First-principles data

According to r²SCAN, Ru3 V1 in Pm-3m, no. 221 has a calculated density of 10.93 g/cm3, a formation energy ΔE$_{cp}$ relative to the most competing phases of 104 meV/atom, a cohesive energy of 5.98 eV/atom and a DOS at the Fermi level of 1.08 per eV per atom.
According to r²SCAN, PbBeF6 in P21/m has a calculated density of 5.04 g/cm3, a formation energy ΔE$_{cp}$ relative to the most competing phases of 30 meV/atom and a cohesive energy of 4.06 eV/atom.
At the r²SCAN level, MgAl2GeN4 in Pc shows a calculated density of 3.89 g/cm3 and a cohesive energy of 5.16 eV/atom.
According to r²SCAN, SrZrO3 in R-3 has a calculated density of 5.03 g/cm3, a formation energy ΔE$_{cp}$ relative to the most competing phases of 69 meV/atom and a cohesive energy of 6.72 eV/atom. In the lab, SrZrO3 (Pnma) shows a density of 5.48 g/cm³.
According to r²SCAN+rVV10, P1 Se3 Y1 in P6$_{3}$/m, no. 176 has a calculated density of 5.62 g/cm3, a formation energy ΔE$_{cp}$ relative to the most competing phases of 135 meV/atom and a cohesive energy of 4.22 eV/atom.
At the r²SCAN level, Co2 Mg1 Y1 in P2/m, no. 10 shows a calculated density of 5.23 g/cm3, a formation energy ΔE$_{cp}$ relative to the most competing phases of 19 meV/atom, a cohesive energy of 3.92 eV/atom and a DOS at the Fermi level of 0.56 per eV per atom.
At the r²SCAN+rVV10 level, Bi2 K1 in C2/m, no. 12 shows a calculated density of 6.61 g/cm3, a cohesive energy of 2.32 eV/atom and a DOS at the Fermi level of 0.03 per eV per atom.
At the r²SCAN level, Co3 Rh1 Si2 in P4/nmm, no. 129 shows a calculated density of 7.96 g/cm3, a formation energy ΔE$_{cp}$ relative to the most competing phases of 93 meV/atom, a cohesive energy of 5.18 eV/atom and a DOS at the Fermi level of 0.51 per eV per atom.